Calculated properties

## La₂MoO₆ [I4̄2m], at 6 GPa
DFT-PBEsol results
remark: doubtful
hole eff. mass (directional harmonic avg.): 1.968 m₀

## UPtGa₅ [P4/mmm]
PET-OMat-S (machine-learned potential) results
remark: not the ground state
volume per atom: 18.6 Å³ per atom

## CSe₂ [P4₂/mnm]
HSE06+D3 results
remark: doubtful
hole eff. mass (directional harmonic avg.): 0.950 m₀

## WMn₂Ge [P4/mmm], +0.75% biaxial strain in the (001) plane
DFT-r2SCAN results
out-of-plane strain ε_⊥ for the (001) orientation: -0.545 %

## Pb2Hg2STe3 [P3m1]
DFT-r2SCAN results
volume per atom: 37.5 Å³ per atom

## CaTaNbIr3 [I4/mmm]
vdW-DF-cx results
remark: doubtful: it includes the strain energy of another functional's geometry
heat of formation: -0.44 eV per atom

## TiCo₄Ge₃ [I4/mmm], at 9 GPa
DFT-PBEsol results
average DOS within approximately ±0.2 eV of the Fermi level: 0.909 states/eV per atom
spin polarization near the Fermi level: -49.53 %
largest local spin magnetic moment μ_spin: 0.573 Bohr magnetons

## Nb, +3.6% shear strain between [110] and [001]
DFT-HSE06 results
average DOS within approximately ±0.2 eV of the Fermi level: 1.254 states/eV per atom
mean Fermi velocity ⟨v_F⟩: 6.658 10⁵ m/s